{"formula": "ZnEt2 adsorbed on fluorinated α-Al2O3(0001), with 15.3 bridging F per nm²", "case": "not dissociated, surface concentration 0.73E14 cm-2", "xc": "r²SCAN+rVV10", "net Bader charge on the adsorbate [e]": 0.03, "vacuum level shift on adsorption [eV]": 0.02}
{"formula": "argutite (GeO2)", "case": "As_i defect, chemical potentials referenced to the elemental phases", "xc": "rev-vdW-DF2 with HSE06 band edges", "remark": "a lower state may be missing; the guest may have taken a host atom's site; an unsure finite-size correction; not checked against measurements", "formation energy with Fermi level in mid gap [eV]": 4.93, "most stable charge with Fermi level in mid gap [e]": 5}
{"formula": "the gas-phase ligand exchange GaF3 + BH3 → GaHF2 + BH2F", "xc": "ωB97X-D3(BJ)", "Ga-H distance (new bond in the first product) [Å]": 1.54, "Ga-H Mayer bond order (new bond in the first product)": 0.97, "Hirshfeld charge on the Ga in the first product [e]": 0.68, "B-F distance (new bond in the second product) [Å]": 1.32, "B-F Mayer bond order (new bond in the second product)": 1.21, "Hirshfeld charge on the B in the second product [e]": 0.26}
{"formula": "gas-phase dissociative ionization e⁻ + SiCl2(PMe3) → SiCl2 + PMe3⁺ + 2 e⁻", "xc": "CCSD(T)//ωB97X-D3(BJ)", "remark": "not checked against measurements", "thermochemical threshold energy at 0 K [eV]": 8.90}
{"formula": "gaseous AlH2(NHMe)", "case": "name: dihydrido(methylamido)aluminium", "xc": "ωB97M-V without VV10//ωB97X-D3(BJ)", "dipole moment [D]": 1.15}
{"formula": "the aqueous cleavage of the Si-Si bond of Si(OH)3-SiH3 (a cluster model of silicon) by HF2⁻", "case": "no further explicit waters, etchant at 1 mol/L, associative path", "xc": "ωB97M-V/SMD//B3LYP-D4", "remark": "this method missed its lab check; with so few waters the separated reactants lie too high, so the etchant seems too reactive", "Gibbs energy of the reactant complex relative to the separated reactants (25 °C) [kJ/mol]": -6.2, "Gibbs energy of the first transition state relative to the separated reactants (Si-F forms, 25 °C) [kJ/mol]": 23.0, "Gibbs energy of the intermediate relative to the separated reactants (adduct, 25 °C) [kJ/mol]": 10.0, "Gibbs energy of the second transition state relative to the separated reactants (Si-Si breaks and 2 H transfers, 25 °C) [kJ/mol]": 34.7, "Gibbs energy of the product complex relative to the separated reactants (25 °C) [kJ/mol]": -107.1}
{"formula": "reaction Ti(N(CH3)2)2* → Ti(N(CH3)2)* + N(CH3)2* on Al-terminated Al3Ti(110)", "xc": "harmonic transition-state theory on RPBE//rev-vdW-DF2", "log10 of the forward rate constant in s⁻¹ (200 °C)": 1.2, "log10 of the forward rate constant in s⁻¹ (300 °C)": 3.2, "log10 of the forward rate constant in s⁻¹ (400 °C)": 4.6}
{"formula": "isolated S⁰–Os⁰ atom pair", "case": "lowest electronic state found, classical scattering, repulsive part of the potential, vs. center-of-mass energy", "xc": "scalar-relativistic CCSD(T)", "remark": "not checked against measurements", "momentum-transfer cross section (at 100 eV) [Å²]": 3.96, "momentum-transfer cross section (at 300 eV) [Å²]": 2.53, "momentum-transfer cross section (at 1000 eV) [Å²]": 1.36, "momentum-transfer cross section (at 3000 eV) [Å²]": 0.697}
{"formula": "a-Si3N4 with 4.3 NH2/nm² and 4.3 NH/nm²", "case": "tricarbonyl(trimethylenemethane)ruthenium adsorbed on a full inhibitor layer of benzotriazole (bound by benzotriazole + NH2* → C6H4N3* + NH3; 3.4 per nm²), supercell area of 1.16 nm²", "xc": "transition-state theory on r²SCAN+rVV10", "remark": "not checked against measurements; one patch of a glass that a learned potential made; the slab has a lower form; with estimated vibrations", "Arrhenius activation energy of molecular desorption (250 °C) [eV]": 0.50, "log10 of the prefactor of molecular desorption in s⁻¹ (250 °C)": 17.6, "log10 of the rate constant of molecular desorption in s⁻¹ (150 °C)": 11.6, "log10 of the rate constant of molecular desorption in s⁻¹ (250 °C)": 12.8}
{"formula": "cubic diamond (C)", "case": "Pt_C defect, defect density 1e20 cm-3, -1 charge state, 3 unpaired spins, 300 K, BTE-RTA, electron-phonon scattering not included", "xc": "PBEsol (partly with r²SCAN force constants) + T-matrix and Boltzmann transport", "remark": "the same calculation in r2SCAN missed its lab check on dopants that give free carriers; leaves out scattering by the defect's spin or reorientation; from a small supercell, whose images affect the defect strongly", "phonon frequency (below which 50% of the heat is carried) [THz]": 13, "phonon mean free path (below which 50% of the heat is carried) [nm]": 140}
{"formula": "polar orthorhombic Hf0.5Zr0.5O2 (S.G. 29, Pca21), 3.12% O site vacancies, uncompensated", "case": "Hf16Zr16O62 SQS (one configuration), (001) film, in-plane strain 0% biaxial, single domain, long axis labelled 1, polarization axis labelled 3 with its sense taken from the fluorite parent", "xc": "r²SCAN+rVV10", "remark": "not checked against measurements", "elastic constant C44 [GPa]": 93, "elastic constant C55 [GPa]": 95, "elastic constant C66 [GPa]": 134}
{"formula": "InGaZnO4", "sg": "P2/m", "case": "F on O's site next to interstitial F, Ga and Zn ordered in rows, charge +1, spin 1/2, on the O site with 2 Ga and 2 Zn at a mean 1.99 Å, about C1 symmetry, nucleus: Ga with 4 O at 1.81 to 1.86 Å, 1.81 Å from the atom with the most spin", "xc": "r²SCAN on HSE06 geometries", "quadrupole coupling eQVzz/h of ⁶⁹Ga [MHz]": 8.84, "net spin on the atom (in its Voronoi cell) [electrons]": -0.008}
{"formula": "gaseous YCl2(OMe)⁻", "case": "doublet, anion of: dichloro(methoxo)yttrium", "xc": "ωB97X-D3(BJ)", "zero-point energy [eV]": 1.160, "lowest harmonic wavenumber [cm-1]": 51, "highest harmonic wavenumber [cm-1]": 3020}
{"formula": "the gas-phase dissociative ionization e⁻ + AsH2(SH) → AsH(SH)⁺ + H + 2 e⁻", "xc": "ωB97M-V//ωB97X-D3(BJ)", "remark": "not checked against measurements", "thermochemical threshold energy at 0 K [eV]": 10.88}
{"formula": "Ba-substituted polar orthorhombic Hf0.5Zr0.5O2 with Ba on 6.25% of cation sites and 3.12% of the O sites vacant to compensate it", "case": "(111) film, equibiaxial strain +2%, one SQS realization, cell contents Hf15Zr15Ba2O62", "xc": "r²SCAN+rVV10", "remark": "not checked against measurements; the polar phase is strongly distorted", "lattice constant a [Å]": 5.291, "lattice constant b [Å]": 5.084, "lattice constant c [Å]": 5.158}
{"formula": "Mo(110) (clean surface)", "case": "reaction Mo(C6H6)2 → C12H11Mo* + H* (by C-H scission), supercell area of 1.12 nm²", "xc": "RPBE//r²SCAN+rVV10", "remark": "r2SCAN+rVV10 missed its lab check on barriers; crowded by its periodic images; the adsorbed molecule has a nearly broken bond", "activation barrier (from the adsorbed state) [eV]": 0.73}
{"formula": "Si3N4 on the polar faces of GaN", "case": "N atom (bonded to 2 Si at 1.77 to 1.80 Å and 1 Ga at 1.99 Å; 2.7 Å from the defect's centre; 1.3 Å into the amorphous Si3N4 from the interface at the Ga face (0001) of GaN) at an N vacancy (charge +1; 1.5 Å into the amorphous Si3N4 from the interface at the Ga face (0001) of GaN) in a stack", "xc": "HSE06 ΔSCF", "remark": "atoms' shifts narrowly missed their lab check; one small model of the interface; a bond of the stack has broken", "core-level N 1s binding-energy shift (relative to the same atom without the defect) [eV]": -1.35}
{"formula": "shorted metal-ferroelectric-metal structure of Pca2_1 ZrO2(001) with N-terminated VN(111) as top and bottom electrodes", "case": "8 cation planes thick, rock-salt VN strained to fit the film, abrupt single-domain model, polarization counted from cubic fluorite, at the interface that the polarization points away from", "xc": "r²SCAN+rVV10", "remark": "not checked against measurements; the electrode is strained by up to 5.0%; an electrode reconstructed; the film reconstructed here", "areal density of contacts from the film's Zr to the electrode's V [per nm²]": 16.3, "shortest length of contacts from the film's Zr to the electrode's V [Å]": 3.08, "mean length of contacts from the film's Zr to the electrode's V [Å]": 3.57}
{"formula": "Yb-substituted polar orthorhombic ZrO2 with Yb on 6.25% of cation sites and 1.56% of the O sites vacant to compensate it", "case": "at zero stress, one Zr30Yb2O63 SQS realization, spatially uniform switching, roles of polar and spacer layers exchanged", "xc": "PBEsol", "remark": "the same calculation in r2SCAN+rVV10 missed its lab check; real films switch at far lower fields", "intrinsic coercive field from the path's steepest slope (forward) [MV/cm]": 7.5, "intrinsic coercive field from the path's steepest slope (backward) [MV/cm]": 6.4}
{"formula": "otherwise clean Si(001)-2×1 with one C atom in the nearest like top site not bonded to the site", "case": "reaction SiH2* → SiH* + H* (decomposition of an adsorbed fragment; the group's H moves to a surface Si atom that is bonded to its site) bridging neighbouring atoms of two dimers in one row (Si and Si), surface supercell of 2.36 nm²", "xc": "transition-state theory on HSE06-D3(BJ)//r²SCAN+rVV10", "remark": "r2SCAN+rVV10 missed its lab check on barriers; a state with two lone dangling bonds may have a lower, spin-polarized form", "log10 of the rate constant of crossing the barrier in s⁻¹ (400 °C)": 6.0, "log10 of the rate constant of crossing the barrier in s⁻¹ (600 °C)": 7.6, "log10 of the rate constant of crossing the barrier in s⁻¹ (800 °C)": 8.6, "log10 of the rate constant of crossing the barrier in s⁻¹ (1000 °C)": 9.3}
{"formula": "amorphous In-Ga-Zn-O (In:Ga:Zn = 2:2:1)", "case": "O atom (bonded to 2 In and 2 Zn at 1.92 to 2.13 Å), quenched structure 1, no defects", "xc": "LAK on r²SCAN geometries", "remark": "such values missed their lab check; a learned potential made the glass", "quadrupole coupling C_Q of ¹⁷O [MHz]": 1.48}
{"formula": "Co(0001) (clean surface)", "case": "inhibitor layer of butylphosphonic acid (bound by BuPO3H2 → PC4H10O3* + ½ H2), supercell area of 1.47 nm²", "xc": "rev-vdW-DF2//r²SCAN+rVV10", "remark": "r2SCAN+rVV10 missed its lab check on layers' densities and losses", "reaction energy per added molecule (from 4.1 to 4.8 per nm²) [eV]": -1.73, "reaction energy per added molecule (from 4.8 to 5.4 per nm²) [eV]": -1.48, "reaction energy per added molecule (from 5.4 to 6.1 per nm²) [eV]": 2.34}
{"formula": "Sc-doped wurtzite AlN with Sc on 25% of cation sites", "case": "zero pressure, single Al36Sc12N48 SQS realization, uniform (no nucleation or domain walls) switching through the layered hexagonal structure", "xc": "HSE06 on r²SCAN+rVV10 geometries", "computed band gap (at the transition state) [eV]": 3.15}
{"formula": "reaction MoF5* + SiCl3* → MoF4* + SiCl3F* on Si-terminated hexagonal MoSi2(10-11)", "xc": "harmonic transition-state theory on rev-vdW-DF2", "remark": "this method missed its lab check on barriers; the surface itself rearranges; further bonds break past the saddle", "log10 of the forward rate constant in s⁻¹ (200 °C, per site at unit coverages)": -1.1, "log10 of the forward rate constant in s⁻¹ (300 °C, per site at unit coverages)": 1.5, "log10 of the forward rate constant in s⁻¹ (400 °C, per site at unit coverages)": 3.2, "log10 of the backward rate constant in s⁻¹ (300 °C, per site at unit coverages)": -2.0}
{"formula": "N on O's site in amorphous In-Ga-Zn oxide (In:Ga:Zn = 2:1:3)", "case": "at an O site originally bonded to In at 2.05 Å, Zn at 2.16 Å, In at 2.28 Å, In at 2.29 Å, Fermi level at the conduction band minimum, against ½N2 and ½O2", "xc": "DD-PBE0", "remark": "a learned potential made the glass; not checked against measurements, and a related check on crystals missed; a single hole may be bound too weakly; one site in one model", "formation energy (charge 0) [eV]": 4.82}
{"formula": "initially bare monoclinic HfO2(-111), then modified (O replaced by 2 Br: 0.8 per nm²)", "case": "recoil ejection of Br from the surface, Br atom 0.20 Å below the topmost atom, with 2 Br-Hf bonds to the surface, recoil along the outward surface normal, 1.31 nm² cell, 0 K", "xc": "r²SCAN molecular dynamics", "remark": "not checked against measurements; the fragment may still share charge with the slab where its flight was stopped; from the kinematics of one elastic head-on hit from behind, so not a sputtering threshold", "minimum He ion energy to give the threshold recoil [eV]": 32.3, "minimum Ne ion energy to give the threshold recoil [eV]": 9.10, "minimum Ar ion energy to give the threshold recoil [eV]": 6.60, "minimum Kr ion energy to give the threshold recoil [eV]": 5.87, "minimum Xe ion energy to give the threshold recoil [eV]": 6.23, "minimum electron energy to give the threshold recoil [keV]": 181}
{"formula": "wurtzite GaN with Gd on 16.7% of the cation sites", "case": "stress-free, one quasi-random Ga40Gd8N48 cell, lowest unconstrained path found for polarization reversal in 48 formula units", "xc": "LDA", "remark": "not checked against measurements", "switching barrier [meV per formula unit]": 90.8}
{"formula": "amorphous In-Ga-Zn-O (In:Ga:Zn = 2:1:2)", "case": "Zn atom (bonded to 4 O; 3.55 Å from the defect) at an O vacancy (charge +2; the missing O was bonded to 2 In and 2 Zn; nearest metals Zn at 1.8 Å, In at 2.3 Å, Zn at 2.9 Å, In at 2.9 Å and Zn at 3.2 Å)", "xc": "r2SCAN", "remark": "such values missed their lab check; a learned potential made the glass; the sign means little, as η is near 1", "quadrupole coupling C_Q of ⁶⁷Zn [MHz]": -15.0, "field-gradient asymmetry η": 0.96}
{"formula": "polar orthorhombic HfO2 (space group 29) with a cation-site Ce fraction of 6.25%", "case": "(111) film biaxially strained by -2%, one Hf30Ce2O64 SQS, P reversal in 32 f.u., lowest path found, path unconstrained", "xc": "PBEsol", "remark": "not checked against measurements", "switching barrier [meV per formula unit]": 32.0}
{"formula": "bare Ru(0001) versus methylated amorphous SiO2 (a model of SiOCH), with 2.8 Si-CH3 and 1.4 OH per nm²", "case": "initial uptake of RuO4 after the inhibitor N,N-dimethylaniline (100 Pa; a layer with a one-molecule gap in each cell wherever it stays), precursor at 10 Pa", "xc": "transition-state theory on r²SCAN+rVV10 (no better than guessing on published processes)", "remark": "this method missed its lab check on sticking probabilities; first steps on ideal surfaces, not a film's selectivity; one patch of a glass that a learned potential made; the slab may have a lower form; this approach missed its lab check on selectivity; uptake on Ru(0001) may be too high; uptake on SiOCH may be too low", "log10 of the uptake rate on Ru(0001) over that on SiOCH (150 °C)": 13.2, "log10 of the uptake rate on Ru(0001) over that on SiOCH (250 °C)": 11.5, "log10 of the uptake rate on Ru(0001) over that on SiOCH (350 °C)": 10.2}
{"formula": "a-SiO2 surface at a coverage of 4.1 Si-CH3 nm⁻²", "case": "etch step (*O)3Si(CH3) + H2O(g) → (*O)2Si(CH3)(OH) + *OH (H2O breaking the Si-O back bond), Si site with initial Si-O bond lengths of 1.62, 1.64 and 1.67 Å and Si-C of 1.85 Å, cleavage of the 1.62 Å bond, 1.45 nm² surface cell", "xc": "HSE06-D3(BJ)//r²SCAN+rVV10", "remark": "may include the release of crowding strain; one patch of a glass that a learned potential made; one site of one small amorphous model", "computed gap of the thin slab with its surface states (with the products adsorbed) [eV]": 6.85}
{"formula": "Ru_S defect in a free-standing 2H-MoS2 monolayer", "xc": "dielectric-dependent range-separated hybrid r²SCAN", "remark": "such values missed their lab check", "transition level above valence band (+1/0) [eV]": 0.73, "transition level below conduction band (+1/0) [eV]": 2.02, "transition level relative to the vacuum level (+1/0) [eV]": -5.92, "transition level above valence band (0/-1) [eV]": 2.47, "transition level below conduction band (0/-1) [eV]": 0.28, "transition level relative to the vacuum level (0/-1) [eV]": -4.19}